Relaxed structures from a DFT study of these cases:
- an O vacancy with 2 N in place of 2 O beside it near the interface of amorphous Al2O3 on amorphous SiO2
- an O vacancy near the interface of amorphous Al2O3 on amorphous SiO2

They can include metastable forms and reference structures, such as a clean host or a free molecule. Learned potentials proposed many of the starting structures, and made any amorphous part.

A periodic cell (Al52N2O145Si35, charge -3, net moment 1 μB), relaxed in HSE06:
234
Lattice="11 0 0 0 11 0 0 0 24.3453" pbc="T T T"
Si 7.2 7.463 0.007
Al 2.259 8.753 0.048
Al 5.428 0.926 0.091
Al 2.537 2.764 0.117
O 0.993 1.961 0.24
O 4.107 8.908 0.157
Si 8.912 5.226 0.381
O 3.184 5.944 0.405
O 4.158 2.071 0.47
Al 5.921 4.963 0.576
Al 0.367 0.34 0.812
Al 10.6 2.905 0.839
O 6.13 6.657 0.846
O 1.759 10.231 0.758
O 7.628 4.453 1.044
O 8.17 8.407 0.985
Al 9.896 7.769 1.139
O 9.687 1.452 1.196
O 5.34 0.054 1.635
O 9.563 6.077 1.642
O 2.056 7.954 1.596
O 2.635 3.49 1.746
Al 4.512 9.5 1.838
O 5.455 4.099 2.007
Al 2.588 6.362 2.005
Al 4.223 2.922 2.131
O 0.003 3.623 2.372
O 10.651 8.662 2.357
Al 8.579 1.307 2.533
O 0.532 0.063 2.618
O 5.797 8.52 2.574
Al 7.488 9.131 2.562
Al 1.415 9.409 2.559
O 7.61 10.858 2.747
Al 7.18 4.14 2.876
O 1.287 5.568 2.915
O 7.109 2.279 2.959
Al 10.358 5.186 3.034
O 3.245 9.859 2.971
Al 5.958 0.861 3.184
Al 1.642 3.805 3.18
O 3.831 6.563 3.284
O 4.415 1.9 3.522
O 8.834 4.267 3.624
O 8.474 8.34 3.707
Al 5.499 7.077 3.784
O 9.592 1.616 3.934
O 6.51 5.534 3.864
Al 0.276 1.043 4.003
O 1.512 2.264 4.113
Al 10.335 8.2 4.118
O 3.076 4.101 4.339
O 10.195 6.416 4.314
O 1.1 8.714 4.281
O 5.479 10.825 4.547
Al 3.802 10.255 4.579
Al 3.161 2.288 4.933
Al 3.291 5.762 4.87
O 6.232 8.222 5.062
Al 9.203 2.846 5.177
O 2.811 0.406 5.383
Al 7.997 8.359 5.438
O 3.611 8.748 5.442
O 0.136 0.055 5.451
O 10.547 3.972 5.522
Al 9.332 5.511 5.585
O 4.869 6.339 5.574
Al 6.547 5.438 5.686
Al 1.937 8.216 5.731
O 9.787 8.782 5.756
O 7.976 3.987 5.937
O 2.116 6.524 5.886
O 7.924 6.576 5.997
O 7.828 10.134 6.004
Al 6.305 10.969 6.135
Al 9.539 10.629 6.209
Al 5.002 8.112 6.346
Al 1.519 0.082 6.532
O 6.424 1.607 6.484
O 9.358 1.586 6.505
O 3.397 2.569 6.598
O 5.778 4.424 6.925
O 10.269 5.849 7.114
O 5.325 9.833 7.113
Al 6.946 3.067 7.162
Al 0.037 4.256 7.173
O 1.624 9.373 7.159
O 1.122 1.414 7.633
O 1.62 4.25 7.895
O 9.817 10.688 7.986
Al 10.34 1.491 8.081
Al 2.58 2.687 8.074
O 10.141 3.301 8.361
Al 4.977 4.854 8.403
Al 9.955 6.917 8.468
O 8.596 8.141 8.631
O 3.566 5.998 8.719
O 7.417 3.28 8.798
Al 5.471 9.85 8.838
Al 1.727 8.861 8.893
O 4.258 3.403 9.001
Al 1.856 5.646 8.962
Al 8.653 9.865 9.016
N 0.73 7.226 9.093
O 7.058 10.668 9.097
O 6.006 6.061 9.176
O 8.787 5.808 9.282
O 3.528 8.758 9.288
Al 8.846 4.019 9.38
Al 4.596 7.234 9.495
Al 7.455 7.003 9.559
O 2.436 2.07 9.812
O 5.977 8.441 9.829
O 1.702 10.355 9.93
O 4.743 0.026 9.961
O 10.598 1.201 10.007
Al 6.465 0.581 10.596
Al 3.955 2.745 10.571
O 9.26 10.035 10.628
Al 1.304 1.019 10.652
Al 3.346 10.139 10.68
O 8.029 1.341 10.922
Si 9.42 0.568 11.021
O 9.469 3.965 11.009
Al 0.68 6.795 11.016
O 4.546 6.918 11.311
O 7.537 7.38 11.33
O 5.476 2.076 11.384
Al 1.52 4.15 11.36
O 1.988 7.867 11.384
O 10.161 7.389 11.493
Al 5.926 8.392 11.711
N 3.244 3.798 11.839
O 2.676 0.408 11.923
O 0.8 2.52 12
O 4.072 9.151 12.008
O 6.425 10.308 11.986
Si 3.372 7.677 12.149
Si 8.841 7.186 12.327
O 7.273 3.797 12.429
Si 8.833 4.192 12.444
O 10.083 0.72 12.502
O 1.06 5.539 12.483
Si 6.169 2.722 12.771
O 8.85 5.707 12.987
Si 10.705 2.07 13.147
Si 3.495 3.506 13.45
O 6.028 7.982 13.416
Si 3.115 0.516 13.505
O 6.771 1.436 13.549
O 9.67 3.256 13.479
O 8.649 8.245 13.54
Si 6.194 10.927 13.502
O 2.998 7.041 13.592
O 5.099 3.461 13.728
O 4.61 0.011 13.826
Si 1.878 5.891 13.865
O 2.986 2.045 13.977
Si 7.24 8.467 14.316
O 2.667 4.576 14.384
O 2.049 10.696 14.425
O 0.247 1.614 14.597
O 7.011 10.066 14.594
O 0.758 6.396 14.903
Si 1.028 0.476 15.417
O 7.342 7.689 15.711
O 0.014 10.449 16.133
Si 0.057 6.486 16.338
O 9.787 5.497 16.523
O 1.881 1.173 16.589
O 10.509 7.975 16.622
Si 6.956 7.719 17.255
Si 10.736 9.403 17.326
O 1.16 6.079 17.429
O 5.501 7.041 17.426
O 8.23 1.07 17.693
O 1.598 3.514 17.691
O 7.063 9.29 17.737
O 3.16 7.886 17.827
O 8.311 3.914 17.934
Si 8.945 5.425 17.911
Si 1.836 1.954 17.973
O 7.896 6.643 18.01
O 3.486 5.322 18.242
O 9.476 9.865 18.216
Si 1.9 4.968 18.313
Si 4.223 6.773 18.344
Si 8.007 10.523 18.299
O 0.945 9.256 18.373
Si 8.094 2.452 18.607
O 3.245 1.78 18.748
O 0.71 1.276 18.942
Si 2.4 8.841 18.87
O 3.293 10.17 18.967
O 9.931 5.777 19.136
O 6.573 2.321 19.168
O 7.336 10.865 19.743
Si 3.433 0.542 19.778
O 1.283 4.987 19.814
O 9.111 2.384 19.879
O 4.621 6.985 19.901
Si 6.388 1.105 20.238
O 2.343 8.048 20.277
O 4.887 0.608 20.377
Si 10.859 5.497 20.432
Si 0.748 1.027 20.564
O 2.278 0.615 20.919
Si 3.612 7.437 21.111
O 10.66 10.978 21.073
O 0.36 2.412 21.275
Si 9.816 2.897 21.262
O 9.934 4.483 21.279
O 0.19 6.665 21.444
O 6.756 1.704 21.659
O 4.333 8.663 21.869
O 9.972 8.768 22.043
O 3.336 6.202 22.079
Si 9.909 10.337 22.389
O 8.368 10.841 22.481
O 9.05 2.341 22.557
Si 0.152 7.793 22.594
Si 7.809 1.323 22.818
O 1.631 8.401 22.829
O 2.607 3.902 23.187
Si 5.064 9.225 23.17
O 5.192 10.797 23.154
O 6.486 8.455 23.314
O 5.103 4.739 23.439
Si 3.545 5.198 23.362
O 8.224 6.338 23.724
O 10.576 10.611 23.785
O 10.713 7.33 24.058
O 7.051 1.522 24.209
O 9.979 4.196 24.206

A periodic cell (Al52N2O145Si35, charge +4, net moment 2 μB), relaxed in HSE06:
234
Lattice="11 0 0 0 11 0 0 0 24.3453" pbc="T T T"
Al 5.363 1.054 0.128
Al 2.446 8.347 0.088
Al 2.514 2.95 0.195
O 2.906 6.36 0.26
Si 7.098 7.413 0.28
O 1.072 1.975 0.405
Si 8.887 5.143 0.438
O 4.223 8.719 0.384
O 4.084 2.203 0.562
Al 6.014 4.83 0.643
O 2.371 10.257 0.603
Al 0.911 0.237 0.757
Al 10.535 2.827 0.865
O 9.47 1.548 1.196
O 7.668 4.377 1.233
O 6.064 6.556 1.244
Al 9.802 7.82 1.232
O 8.063 8.315 1.276
O 9.648 6.071 1.589
Al 3.853 10.057 1.591
O 1.86 7.974 1.726
O 5.152 0.244 1.75
O 2.66 3.765 1.824
Al 2.422 6.309 2
Al 4.187 2.987 2.222
O 5.46 4.144 2.156
O 10.948 3.593 2.409
O 0.647 10.905 2.502
Al 8.518 1.286 2.567
O 10.514 8.591 2.568
Al 7.387 9.135 2.83
Al 1.28 9.229 2.845
O 7.495 10.871 2.789
Al 10.355 5.192 3.001
O 1.216 5.571 3.049
Al 5.46 6.797 2.983
O 5.801 8.486 3.013
Al 7.142 4.127 3.054
O 7.116 2.296 3.159
Al 1.536 3.735 3.249
O 3.078 9.926 3.165
Al 5.942 0.9 3.267
O 3.717 6.458 3.263
O 4.423 2.03 3.678
O 8.79 4.394 3.737
Al 0.343 0.924 3.892
O 9.623 1.394 3.962
O 1.661 2.057 3.955
O 6.387 5.633 4.044
O 8.382 8.447 4.084
O 10.127 6.341 4.314
Al 10.189 8.069 4.297
O 2.798 4.114 4.509
O 0.963 8.611 4.492
Al 3.87 10.367 4.656
O 5.557 10.899 4.708
Al 3.056 5.8 4.836
Al 3.169 2.391 5.024
Al 9.4 2.502 5.318
Al 9.148 5.261 5.349
O 10.865 3.449 5.398
O 0.274 10.949 5.433
O 3.028 0.601 5.636
O 3.551 8.883 5.595
Al 6.23 5.981 5.847
Al 7.878 8.311 5.779
Al 1.871 8.417 5.931
O 4.376 5.814 5.991
O 8.386 3.74 6.11
O 1.975 6.682 6.149
O 6.126 7.775 6.124
O 7.96 10.131 6.121
O 8.073 6.474 6.156
O 9.819 8.446 6.151
Al 6.475 0.108 6.255
Al 9.686 10.55 6.311
Al 1.605 0.206 6.564
O 9.51 1.351 6.665
O 6.536 1.724 6.736
O 3.453 3.061 6.792
O 10.338 5.558 6.756
Al 4.742 8.569 6.821
Al 10.922 3.972 7.034
O 6.078 4.645 7.147
Al 7.14 3.227 7.198
O 5.614 10.01 7.274
Al 4.29 4.607 7.371
O 1.705 9.572 7.364
Al 9.661 6.985 7.483
O 1.237 1.514 7.671
O 1.412 4.346 7.849
Al 1.675 6.088 7.808
O 10.084 10.552 8.071
Al 10.493 1.346 8.249
Al 2.379 2.873 8.241
O 10.143 3.12 8.429
O 8.601 8.114 8.444
O 3.287 5.867 8.54
O 4.025 8.697 8.49
N 0.283 7.204 8.602
O 8.789 5.72 8.902
O 7.461 3.351 9.007
Al 2.537 9.464 8.971
Al 5.695 9.548 8.996
Al 8.872 9.728 8.98
O 4.276 3.714 9.108
O 7.316 10.303 9.348
Al 9.065 4.078 9.409
Al 7.735 6.989 9.487
O 5.106 0.078 9.706
O 6.202 7.88 9.693
Al 5.919 3.684 9.822
O 1.769 2.747 9.938
O 2.534 10.942 9.908
O 10.924 0.936 10.134
Al 3.843 5.329 10.163
Al 0.063 8.107 10.277
O 1.815 8.448 10.385
Al 6.703 0.568 10.502
O 5.644 5.299 10.507
O 9.902 9.601 10.492
Al 1.652 1.193 10.804
O 8.419 0.895 10.887
O 5.995 2.331 10.993
O 10.071 4.046 11.011
Si 9.821 0.179 11.095
O 3.921 6.906 11.099
Al 4.103 10.895 11.111
Al 0.976 3.683 11.238
O 7.81 6.737 11.224
Al 5.833 7.015 11.28
O 10.396 7.187 11.522
Si 2.928 8.086 11.613
N 2.787 4.433 11.699
O 3.775 9.373 11.808
O 3.11 1.044 12.046
O 7.63 3.875 12.048
O 5.829 10.959 11.961
O 1.523 5.204 12.133
O 0.843 2.236 12.275
Si 9.023 6.972 12.319
Si 9.166 4.123 12.447
Si 6.406 2.921 12.49
O 10.283 0.293 12.632
O 5.979 7.808 12.811
O 2.12 7.612 12.922
O 5.178 3.855 12.991
O 9.249 5.565 13.111
Si 3.599 4.045 13.268
O 8.551 8.16 13.279
Si 10.686 1.706 13.354
O 9.64 2.926 13.37
Si 6.093 0.268 13.529
O 6.824 1.745 13.498
Si 1.817 6.178 13.571
Si 3.229 1.126 13.707
Si 7.03 8.418 13.864
O 3.076 2.717 14.013
O 3.119 5.359 14.09
O 6.908 10.042 14.125
O 4.646 0.541 14.184
O 2.101 0.214 14.368
O 0.584 6.217 14.549
O 10.985 1.459 14.886
O 6.919 7.704 15.279
Si 1.08 0.5 15.61
Si 0.012 6.381 16.092
O 0.442 10.169 16.174
O 9.83 5.315 16.349
O 10.429 7.863 16.347
O 1.848 1.313 16.728
Si 6.875 7.786 16.888
O 1.27 6.118 17.039
Si 10.75 9.175 17.246
O 5.448 7.205 17.326
O 7.119 9.354 17.31
O 7.874 6.665 17.472
O 8.214 1.103 17.556
O 1.664 3.662 17.714
Si 8.856 5.411 17.663
O 8.178 3.929 17.829
O 3.189 8.145 17.937
O 9.496 9.874 17.95
Si 8.024 10.516 18.047
Si 1.871 2.132 18.106
Si 1.927 5.176 18.17
O 3.496 5.548 18.221
Si 4.247 6.985 18.334
Si 8.031 2.452 18.514
O 0.709 8.784 18.472
O 3.299 1.919 18.823
O 9.768 5.914 18.91
Si 2.221 8.886 18.98
O 0.74 1.558 19.142
O 2.648 10.42 19.086
O 6.556 2.196 19.159
O 7.372 10.709 19.532
O 1.204 5.372 19.612
Si 3.355 0.653 19.833
O 9.097 2.448 19.759
O 4.712 7.16 19.888
O 4.866 0.289 20.131
Si 6.362 0.868 20.085
Si 10.73 5.712 20.184
O 2.375 8.143 20.409
Si 0.806 1.226 20.735
O 2.379 1.014 21.11
O 9.962 4.63 21.078
Si 3.696 7.505 21.097
Si 9.637 3.078 21.154
O 10.939 10.933 21.241
O 10.923 6.911 21.254
O 6.627 1.273 21.602
O 0.065 2.4 21.552
O 3.373 6.212 21.991
O 4.331 8.627 22.073
O 9.879 8.967 22.201
O 8.561 2.847 22.334
Si 0.07 7.823 22.532
Si 10.1 10.599 22.583
O 8.675 0.27 22.759
Si 7.686 1.56 22.758
O 1.522 8.249 22.986
O 2.478 4.103 23.305
Si 3.449 5.372 23.356
Si 5.073 9.17 23.362
O 5.122 10.74 23.413
O 6.482 8.379 23.535
O 4.966 4.907 23.672
O 7.96 6.207 23.929
O 10.263 7.546 23.918
O 10.864 10.53 23.96
O 6.864 1.816 24.122
O 9.974 4.159 24.223

A periodic cell (Al52O148Si35), relaxed in r2SCAN:
235
Lattice="11 0 0 0 11 0 0 0 24.3453" pbc="T T T"
Al 5.476 0.973 0.113
Al 2.531 2.791 0.136
Al 2.199 8.809 0.052
Si 7.093 7.378 0.199
O 4.025 8.973 0.228
O 0.985 1.987 0.288
Si 8.881 5.183 0.413
O 4.103 2.017 0.469
O 3.263 5.977 0.462
Al 5.983 4.818 0.631
O 1.761 10.278 0.822
Al 0.351 0.366 0.864
Al 10.627 2.96 0.881
O 8.146 8.38 0.997
O 7.671 4.335 1.146
Al 9.893 7.772 1.065
O 9.709 1.533 1.299
O 6.175 6.525 1.284
O 1.946 7.948 1.584
O 5.341 0.194 1.736
O 9.517 6.095 1.653
O 2.634 3.446 1.834
Al 4.465 9.661 1.857
O 5.455 3.899 2
Al 2.649 6.433 2.005
Al 4.192 2.751 2.161
O 0.048 3.792 2.41
O 10.566 8.631 2.366
O 5.829 8.677 2.48
Al 8.608 1.298 2.614
Al 7.559 9.157 2.553
Al 1.357 9.391 2.572
O 0.494 0.025 2.676
O 7.653 10.848 2.831
Al 7.102 4.031 2.951
Al 10.14 5.163 3.048
O 3.197 9.915 3.041
O 7.141 2.225 3.144
O 1.615 5.653 3.248
Al 5.637 6.976 3.151
Al 5.995 0.819 3.332
Al 1.665 3.811 3.275
O 3.887 6.702 3.291
O 4.42 1.87 3.68
O 8.691 4.402 3.709
O 8.388 8.193 3.716
O 6.295 5.415 3.828
O 9.637 1.517 4.019
Al 0.327 0.977 4.079
Al 10.295 8.049 4.092
O 1.567 2.216 4.176
O 1.046 8.594 4.267
O 10.209 6.279 4.38
O 3.079 4.122 4.49
Al 3.742 10.338 4.646
Al 2.918 5.876 4.688
O 5.486 10.683 4.652
O 6.079 7.729 4.949
Al 3.19 2.367 5.056
Al 9.277 2.442 5.449
Al 7.964 8.154 5.441
O 10.547 3.66 5.514
Al 9.133 5.182 5.462
O 3.372 8.819 5.5
O 0.235 10.925 5.512
Al 6.218 5.74 5.557
O 2.952 0.539 5.655
O 9.816 8.58 5.768
O 4.414 6.186 5.922
Al 1.677 8.305 5.858
O 8.101 3.6 6.017
O 7.838 6.389 5.958
O 7.845 9.912 5.988
Al 4.769 8.008 6.091
O 1.857 6.585 6.182
Al 9.606 10.342 6.32
Al 6.334 10.731 6.273
Al 1.559 0.082 6.649
O 9.37 1.193 6.672
O 6.293 1.398 6.652
O 3.41 2.985 6.75
O 5.838 4.398 6.735
Al 6.859 2.962 7.048
O 9.97 5.546 7.075
O 5.473 9.319 7.086
Al 10.781 4.012 7.191
Al 4.185 4.616 7.289
O 1.514 9.386 7.323
O 1.136 1.428 7.685
O 1.408 4.257 7.672
Al 1.715 5.962 8.031
O 9.912 10.367 8.115
Al 2.337 2.801 8.207
Al 10.342 1.219 8.256
O 3.495 6.015 8.278
O 9.947 3.029 8.399
Al 9.56 6.621 8.386
O 8.392 7.903 8.643
O 7.181 3.15 8.812
O 0.325 6.946 8.787
Al 5.4 9.569 8.86
O 4.121 3.725 8.97
O 7.09 10.44 8.966
Al 1.924 9.16 9.079
O 3.644 9.218 9.077
Al 8.641 9.585 9.106
O 8.437 5.526 9.296
Al 8.782 3.773 9.524
Al 5.736 3.619 9.714
O 4.947 0.179 9.76
Al 7.08 6.706 9.786
O 1.851 2.645 9.894
O 5.773 5.37 9.914
O 5.949 8.188 9.86
O 1.851 10.7 9.934
O 1.81 5.358 9.96
Al 3.813 5.422 10.025
O 10.666 1.054 10.09
Al 6.595 0.597 10.326
O 8.183 1.383 10.599
O 1.816 8.07 10.618
Al 3.551 10.507 10.565
Al 0.67 6.642 10.655
O 9.174 9.944 10.737
Al 1.367 1.212 10.784
O 9.898 4.051 10.919
O 5.788 2.392 11.023
Si 9.45 0.482 11.051
Al 1.558 3.953 11.146
O 10.19 7.33 11.237
O 3.972 6.655 11.258
O 7.544 7.304 11.398
O 3.32 4.051 11.603
Al 5.971 8.553 11.634
Si 3.07 7.861 11.722
O 4.038 9.173 11.718
O 2.914 0.693 11.834
O 6.467 10.454 11.819
O 7.62 3.888 11.985
O 0.896 2.444 12.161
O 0.999 5.439 12.216
Si 8.948 7.233 12.242
Si 9.158 4.305 12.347
Si 6.41 2.944 12.453
O 9.973 0.763 12.566
O 9.085 5.776 12.958
O 2.325 7.516 13.126
Si 3.727 3.876 13.169
O 5.35 3.879 13.242
Si 6.329 0.119 13.345
O 6.882 1.651 13.291
Si 10.715 2.043 13.251
O 6.044 8.209 13.33
Si 3.303 0.854 13.422
O 8.734 8.315 13.432
O 9.755 3.312 13.465
Si 1.733 6.053 13.56
O 4.758 0.224 13.706
O 3.274 2.435 13.774
O 2.936 5.033 13.997
Si 7.321 8.625 14.205
O 2.228 0.05 14.323
O 7.196 10.263 14.394
O 0.225 1.63 14.709
O 0.653 6.263 14.719
Si 1.161 0.537 15.448
O 7.336 7.872 15.612
O 0.273 10.349 16.054
Si 0.046 6.436 16.204
O 9.769 5.466 16.439
O 10.534 7.945 16.476
O 1.975 1.218 16.646
O 1.204 6.049 17.248
Si 6.96 7.827 17.171
Si 10.784 9.348 17.23
O 5.508 7.14 17.374
O 8.242 1.145 17.648
O 1.636 3.524 17.727
O 7.049 9.387 17.691
Si 8.923 5.471 17.829
O 3.155 7.94 17.846
O 8.249 3.979 17.919
O 7.921 6.733 17.874
O 9.497 9.915 18.012
Si 1.899 1.978 18.054
Si 1.934 5.021 18.244
O 3.522 5.383 18.198
Si 8.048 10.587 18.231
Si 4.25 6.839 18.317
O 0.86 9.133 18.402
Si 8.082 2.507 18.588
O 3.307 1.829 18.842
Si 2.347 8.848 18.896
O 0.78 1.265 19.022
O 9.926 5.827 19.043
O 3.145 10.232 18.999
O 6.573 2.32 19.177
O 1.304 5.118 19.742
O 7.465 10.901 19.732
Si 3.461 0.557 19.84
O 9.132 2.445 19.846
O 4.649 7.037 19.891
Si 6.428 1.077 20.221
O 4.957 0.469 20.345
Si 10.855 5.575 20.338
O 2.341 8.061 20.314
Si 0.811 1.071 20.657
O 2.355 0.701 21.038
Si 3.638 7.47 21.097
O 10.755 0.015 21.243
Si 9.827 2.975 21.225
O 9.964 4.562 21.232
O 0.369 2.475 21.307
O 0.149 6.772 21.337
O 6.711 1.7 21.665
O 4.289 8.722 21.905
O 3.379 6.261 22.121
O 9.876 8.809 22.107
O 9.021 2.457 22.527
Si 9.895 10.372 22.482
Si 0.069 7.801 22.556
O 8.376 10.933 22.555
Si 7.801 1.423 22.811
O 1.522 8.439 22.877
O 2.658 3.962 23.25
Si 5.011 9.204 23.232
O 5.327 10.746 23.267
Si 3.602 5.257 23.385
O 5.18 4.843 23.486
O 6.284 8.232 23.49
O 8.002 6.219 23.837
O 10.592 7.199 23.977
O 10.49 10.537 23.951
O 7.055 1.659 24.226
O 9.999 4.219 24.228
